DFT results

Within WC, Pd₄NiAgSn₂ [No. 129] (with the lattice vectors of Pd₄AgAuSn₂) is found to have a density of states within about 0.4 eV of the Fermi energy of 0.616 states/eV per atom.
Within r2SCAN+D3(BJ), C₁₄H₁₆Cu₂N₈S₄ [No. 2] (under 2 GPa) is found to have a net magnetic moment μ of 0.05 μB per atom.